{"formula": "WMnBaO6", "sg": "P312", "case": "neutral He in an interstitial position, 27-atom simulation cell", "xc": "PBEsol+DMFT", "largest lasting magnetic moment of any d shell in the paramagnetic regime [Bohr magnetons]": 2.946, "largest instantaneous d-electron local moment [Bohr magnetons]": 3.149}
{"formula": "AlCdLa3S7", "sg": "P63", "case": "neutral Li in an interstitial position, 24-atom supercell, referenced to the pure elements", "xc": "HSE06", "remark": "doubtful: it includes the strain energy of another functional's geometry", "defect formation energy [eV]": 0.40}